Computed values

At the r2SCAN meta-GGA level, an Y2Mo4O15(111) slab (#14) shows a surface energy per unit area of 0.53 J m⁻². At the r2SCAN meta-GGA level, Sc2PTe (#166) shows a formation energy from the elements of -1.58 eV/atom. According to r2SCAN+rVV10, ordered Hf0.75Zr0.25O2 (#1) has a mass per unit volume of 9.41 g cm⁻³, an energy relative to the most stable decomposition products of 14 meV/atom and an E_coh of 7.90 eV/atom. According to HSE06 hybrid DFT, KPrMo2O8 (#15) (remark: 4f levels left out) has a computed smallest direct gap of 4.94 eV and a computed band gap with SOC of 4.83 eV. According to r2SCAN meta-GGA, Gd2SnO5 (Pnma) has a volume of 14.7 Å³ per atom. According to r2SCAN meta-GGA, the (11-21) surface of Sc6FeSb2 (P-62m) has a surface energy per unit area of 1.22 J m⁻². At the r2SCAN+rVV10 level, niccolite (NiAs) shows a K_0 of 154 GPa. At the r2SCAN+U level, interstitial Na in Ba2NiUO6 (Fm-3m) (remark: with one Ni atom pushed out of its site) shows a single-Na insertion potential of -1.33 V and a volume occupied by a single inserted Na atom of 25.7 Å^3. In the lab, BaMoO4 (I41/a) shows an optical gap of 4.5 eV (scheelite, powder, ball-milled 5 h at 500 rpm, crystallite size 24 nm, UV-Vis absorption). At the G0W0@r2SCAN level, scheelite-type BaMoO4 (#88) (start: r²SCAN) shows a lowest direct r2SCAN+G0W0 bandgap of 6.61 eV and an offset of the smallest direct gap above the band gap in G0W0 starting from r2SCAN of 0.00 eV. According to r2SCAN meta-GGA, a neutral sulfur vacancy defect (VS) in ScAsS (#129) has a vacancy-induced Δμ_tot of 0.00 μ_B. According to r2SCAN+U+rVV10, K3MoCl6 (#14) has a magnetic moment of 0.00 μB/atom. At the RPBE level, a MnPd2(131) slab (#65) (remark: on (131), next to Mn and Pd) shows an activation barrier E_a for O2(ads) dissociation calculated with the RPBE functional of 0.087 eV and a final-state energy E_FS for O2 dissociation (adjacent fragments, RPBE) of -2.81 eV. At the r2SCAN meta-GGA level, CuSn2As3 (#9) shows a mass per unit volume of 5.69 g cm⁻³, an energy relative to the most stable decomposition products of -48 meV/atom, an E_coh of 3.27 eV/atom and a density of states at the Fermi energy of 0.01 per eV per atom. According to r2SCAN+D4, 1T-TaTe2 (#164) has a K_0 of 32 GPa. According to r2SCAN+rVV10, NbSi (#62) has a mass per unit volume of 6.57 g cm⁻³, an energy relative to the most stable decomposition products of 62 meV/atom, an E_coh of 6.40 eV/atom and a density of states at the Fermi energy of 0.53 per eV per atom. At the HSE06 hybrid DFT level, Te2SeO7 (Pmn21) shows a computed VBM–CBM gap of 4.54 eV. According to r2SCAN meta-GGA, a CuNi2O4(310) slab (#227) has a work function Φ of 5.73 eV. According to HSE06 hybrid DFT, NaSrHfNbO6 (#216) has a computed VBM–CBM gap of 4.00 eV. At the r2SCAN meta-GGA level, Sc3AsS (#62) (remark: the magnetic order is undecided) shows a largest atomic magnetic moment of 0.16 μ_B, a saturation magnetisation μ_0M_s of 0.00 T, an abs(P(E_F)) of 0.00 % and a min(E_non-FM) − E_FM of -1 meV per magnetic atom. At the r2SCANh level, RbAuTe (#51) shows a magnetic moment of 0.00 μB/atom. According to DFT (PBEsol), a Ca3IrZn2(201) slab (#62) has a surface energy per unit area of 0.67 J m⁻². According to r2SCAN+rVV10, an interstitial oxygen atom (O(i)) in Sc3SbTe2 (#71) has a binding energy of a single interstitial O atom of 4.13 eV, a volume occupied by a single inserted O atom of 13.7 Å^3 and a net spin moment change of the simulation cell after inserting one oxygen atom of 0.44 μ_B. At the band alignment (HSE06, as a correction to r2SCAN+rVV10) level, a Mg2Sn2AsP3(11-1) slab (#5) (against: TiO2) (remark: about 0.7 eV more on a face of like energy) shows an electron injection barrier from rutile TiO2 calculated with HSE06 of 1.11 eV. According to r2SCAN meta-GGA, Cd5Se4S (R3m) has a magnetic moment of 0.00 μB/atom. According to r2SCAN+rVV10, fergusonite SmNbO4 has an energy of the next band above the CBM at the same k-point, relative to the CBM of 0.41 eV, a smallest separation ΔE_min to the next band for near-edge hole states of 0.13 eV, a minimum eigenvalue of the hole effective-mass tensor of 1.24 m_e, a largest principal effective mass of holes of 6.02 m_e, an abs(E_v↑ − E_v↓) of 0.00 eV and a splitting between the top two valence bands at the VBM of 0.34 eV. At the r2SCAN meta-GGA level, Zr2PSe2 (R-3m) shows a mass per unit volume of 5.34 g cm⁻³, an energy relative to the most stable decomposition products of 8 meV/atom, an E_coh of 5.53 eV/atom and a density of states at the Fermi energy of 0.31 per eV per atom. At the HSE06 hybrid DFT level, Cd2FeI6 (#162) shows a computed smallest direct gap of 3.02 eV. According to r2SCAN meta-GGA, a Cu2MgSiTe3S(001) slab (#8) has a surface energy per unit area of 0.32 J m⁻². According to r2SCAN meta-GGA, a CaHg3Sn(221) slab (#221) has a surface energy per unit area of 0.42 J m⁻². At the HSE06+D3 level, Bi2OSe2 (#166) shows a computed VBM–CBM gap of 0.40 eV. At the r2SCAN meta-GGA level, a Sr3GdRhO6(11-20) slab (#167) shows an E_vac − E_VBM of 2.80 eV. At the r2SCAN meta-GGA level, a neutral manganese vacancy defect (VMn) in MnIr8 (#139) shows a vacancy-induced Δμ_tot of -2.54 μ_B.